* cubic Y<sub>2</sub>O<sub>3</sub> (Ia-3), silicon–oxygen complex (Si<sub>Y</sub>–O<sub>i</sub>), charge -1, C1 symmetry, local vibrational mode: the 3rd highest of 5 found about its light atoms, mainly a stretch of O-Si: r2SCAN (remark: its lab check passed, but had no case like this) change in harmonic wavenumber when the defect's silicon-28 atom is replaced by silicon-30 -11.7 cm⁻¹, ¹⁶O → ¹⁸O isotope shift of the harmonic frequency for an O atom 1.65 Å from the defect Si atom -20.5 cm⁻¹
* HfZrO<sub>4</sub> (Pc), tungsten–hydrogen complex (W<sub>Hf</sub>–H<sub>i</sub>), polar orthorhombic phase, Hf and Zr in alternate (001) planes, charge -1, C1 symmetry, local vibrational mode: the 2nd highest of 3: r2SCAN harmonic frequency shift on replacing the defect's hydrogen with deuterium -422.2 cm⁻¹, harmonic H/D frequency ratio with the defect's H replaced by D 1.397
* CuAu-I ordered InGaAs<sub>2</sub>, zinc–hydrogen complex (Zn<sub>Ga</sub>–H<sub>i</sub>), In and Ga in alternate (001) planes (the real alloy is mostly random), charge 0, Cs symmetry, local vibrational mode: the 2nd highest of 3, a bend or wag of H across its bond to As: r2SCAN harmonic frequency shift on replacing the defect's hydrogen with deuterium -135.4 cm⁻¹, harmonic H/D frequency ratio with the defect's H replaced by D 1.379
* 2H-MoS<sub>2</sub> (P6<sub>3</sub>/mmc), carbon–vacancy complex (C<sub>S</sub>–V<sub>S</sub>), 2H polytype, at the measured lattice, charge -1, Cs but nearly C3v symmetry, local vibrational mode: the 2nd highest of 3: r2SCAN Δω<sub>harm</sub> (¹²C→¹³C at defect C) -26.3 cm⁻¹
* GaN, boron–manganese complex (B<sub>Ga</sub>–Mn<sub>Ga</sub>), charge -1, C1 symmetry, local vibrational mode: the 6th highest of 7, in a phonon gap: r2SCAN (remark: its lab check passed, but had no case like this) harmonic vibrational frequency shift on substituting ¹⁰B for the defect's ¹¹B 4.7 cm⁻¹
* ZnO, nitrogen–sulfur complex (N<sub>O</sub>–S<sub>O</sub>), charge -1, C1 symmetry, local vibrational mode: the 2nd highest of 4: r2SCAN (remark: its lab check passed, but had no case like this) ν<sub>harm</sub>(¹⁵N) − ν<sub>harm</sub>(¹⁴N) for isotopic substitution of the defect N -17.5 cm⁻¹
* Ge, carbon-vacancy complex (C<sub>Ge</sub>–V<sub>Ge</sub>), at the measured lattice, charge -3, C3v symmetry, local vibrational mode: the only one, 2-fold degenerate: r2SCAN (remark: a nearby empty level may soften the modes too much) Δω<sub>harm</sub> (¹²C→¹³C at defect C) -23.2 cm⁻¹
* cubic BN (F-43m), boron self-interstitial (B<sub>i</sub>), charge 0, C2v symmetry, local vibrational mode: the highest of 3, mainly a stretch of N-B: r2SCAN harmonic vibrational frequency shift on substituting ¹⁰B for the defect's ¹¹B 48.4 cm⁻¹, isotopic shift in harmonic frequency on replacing ¹⁴N with ¹⁵N at a site 1.27 Å from the defect's B -26.8 cm⁻¹
* 3C-SiC (F-43m), vacancy of Si next to interstitial H, 3C polytype, charge -1, C3v symmetry, local vibrational mode: the highest of 2, mainly a stretch of C-H: r2SCAN harmonic frequency shift on replacing the defect's hydrogen with deuterium -801.7 cm⁻¹, harmonic H/D frequency ratio with the defect's H replaced by D 1.364, ¹²C→¹³C isotope shift of the harmonic frequency for one C atom 1.10 Å from the defect's H -8.3 cm⁻¹
* zinc-blende SiGe, tin–fluorine complex (Sn<sub>Ge</sub>–F<sub>i</sub>), an ordered alloy, charge -1, C3v symmetry, local vibrational mode: the highest of 3, mainly a stretch of Si-F: r2SCAN (remark: may depend on the cell's size and k-points) Δω<sub>harm</sub> (²⁸Si→³⁰Si, one Si at 1.80 Å from defect F) -4.0 cm⁻¹
* monoclinic ZrO<sub>2</sub>, silicon–strontium complex (Si<sub>Zr</sub>–Sr<sub>Zr</sub>), charge -2, C1 symmetry, local vibrational mode: the 2nd highest of 3, mainly a stretch of O-Si: r2SCAN (remark: its lab check passed, but had no case like this; the structure may be metastable in r2SCAN) change in harmonic wavenumber when the defect's silicon-28 atom is replaced by silicon-30 -8.9 cm⁻¹, ¹⁶O → ¹⁸O isotope shift of the harmonic frequency for an O atom 1.63 Å from the defect Si atom -27.8 cm⁻¹
* hexagonal La<sub>2</sub>O<sub>3</sub> (P-3m1), aluminum–hafnium complex (Al<sub>La</sub>–Hf<sub>La</sub>), charge +1, C1 but nearly Cs symmetry, local vibrational mode: the 2nd highest of 5, mainly a stretch of O-Al: r2SCAN (remark: its lab check passed, but had no case like this) ¹⁶O → ¹⁸O isotope shift of the harmonic frequency for an O atom 1.78 Å from the defect Al atom -20.1 cm⁻¹
* 2H-WSe<sub>2</sub>, oxygen–oxygen complex (O<sub>Se</sub>–O<sub>Se</sub>), 2H polytype, at the measured lattice, charge 0, D3h symmetry, local vibrational mode: the 2nd highest of 4, shared by the defect's O and O: r2SCAN Δω<sub>harm</sub> (¹⁶O → ¹⁸O at both defect O atoms) -25.8 cm⁻¹
* GaP, nitrogen–hydrogen complex (N<sub>P</sub>–H<sub>i</sub>), charge -1, C2v symmetry, local vibrational mode: the highest of 6, an asymmetric Ga-H-Ga stretch: r2SCAN (remark: the cell may be too small) harmonic frequency shift on replacing the defect's hydrogen with deuterium -385.1 cm⁻¹, harmonic H/D frequency ratio with the defect's H replaced by D 1.408
* MgO, aluminum–hydrogen complex (Al<sub>Mg</sub>–H<sub>i</sub>), charge 0, Cs symmetry, local vibrational mode: the 4th highest of 4, mainly a stretch of O-Al: r2SCAN (remark: its lab check passed, but had no case like this; may lie within the host's longitudinal optical band) ¹⁶O → ¹⁸O isotope shift of the harmonic frequency for an O atom 1.79 Å from the defect Al atom -10.5 cm⁻¹
* orthorhombic HfO<sub>2</sub> (Pca2<sub>1</sub>), carbon–carbon complex (C<sub>O</sub>–C<sub>O</sub>), charge -2, at a 3-fold site of O and a 4-fold site of O, C1 symmetry, local vibrational mode: the highest of 2, mainly a stretch of C-C: r2SCAN (remark: its lab check passed, but had no case like this) harmonic vibrational frequency shift on substituting ¹³C for both ¹²C atoms of the defect -38.4 cm⁻¹